Computed values

1. YCuO$_3$ [Pbcm], N on the O site (next to 2 Cu), 1 of 24 replaced: LDA (remark: doubtful: it includes the strain energy of another functional's geometry) substitution energy 4.02 eV
2. Pd2AgCu5 [I4/mmm]: r2SCAN electronic density of states near the Fermi level (within about 0.4 eV) 0.314 states/eV per atom
3. SnPt$_3$S$_8$, neutral vacant S site (site 2 of 4) in a sheet, calculated in a cell of 36 atoms: HSE06 calculated largest eigenvalue gap in the neighborhood of the Fermi level 1.171 eV, calculated gap between the highest occupied and lowest unoccupied levels 1.171 eV
4. CoNiCuAl$_2$ [P3m1], (11$\bar{2}$0) facet, thickness t = 7.8 Å: LDA vacuum work function 4.88 eV